First-principles data

Task: estimate the PBEsol on HSE06 geometries result for the F_{O}-Sr_{La} complex in hexagonal La₂O₃ (charge +1, spin 1/2, on the O site with 6 La at a mean 2.73 Å, about C1 symmetry, nucleus: F with 5 La at 2.79 to 2.83 Å, 1 Sr at 2.82 Å and 6 O at 3.05 to 3.18 Å, part of the defect, 3.98 Å from the atom with the most spin) (remark: a lower, rearranged state exists; in a test radical the isotropic part was over 25% off the all-electron value).
Answer: isotropic ¹⁹F hyperfine coupling a -0.46 MHz and axial ¹⁹F hyperfine coupling b (A∥ = a + 2b) 0.70 MHz

Q: What does PBEsol on HSE06 geometries give for the F_{O}-F_{O} complex in HfZrO₄ (Pc, monoclinic) (polar orthorhombic phase, Hf and Zr in alternate (001) planes, charge -1, spin 1/2, on the O site with 1 Hf and 2 Zr at a mean 2.11 Å and the O site with 1 Hf and 2 Zr at a mean 2.11 Å, about C1 symmetry, nucleus: F with 1 Hf at 2.11 Å and 2 Zr at 2.14 to 2.32 Å, part of the defect, 2.32 Å from the atom with the most spin) (remark: this charge is never the stable one; in a test radical the isotropic part was over 25% off the all-electron value)?
A: The isotropic ¹⁹F hyperfine coupling a is 30.6 MHz and the axial ¹⁹F hyperfine coupling b (A∥ = a + 2b) is 19.8 MHz.